We ran r2SCAN ΔSCF on a Hf atom (bonded to 6 O at 1.98 to 2.21 Å; 2.1 Å from the defect's centre; 5.4 Å into the amorphous HfO2 from the electrode's outer plane) at an O vacancy (4.2 Å into the amorphous HfO2 from the electrode's outer plane) in a stack of amorphous HfO2 between TiN(001) electrodes with 5.2 more O per nm² (remark: atoms' shifts narrowly missed their lab check; one small model of the interface; the stack has a lower, rebuilt form; includes a wider rearrangement of the stack; the frozen core made Hf's shifts 21% too large in test molecules) and found that its Hf 4f core-level shift relative to the same atom in the defect-free structure is 0.32 eV.
When a Hf atom (bonded to 6 O at 2.04 to 2.29 Å; 2.2 Å from the defect's centre; 1.4 Å into the monoclinic HfO2 from the interface) at an O vacancy (charge +1; spin moment 1 μB; 1.5 Å into the monoclinic HfO2 from the interface) in a stack of m-HfO2(001)/a-SiO2 heterostructure is calculated with PBEsol ΔSCF on HSE06 geometries (remark: atoms' shifts narrowly missed their lab check; one small model of the interface; the mean of any spin-split line; the frozen core made Hf's shifts 21% too large in test molecules), the Hf 4f core-level shift relative to the same atom in the defect-free structure is 0.14 eV.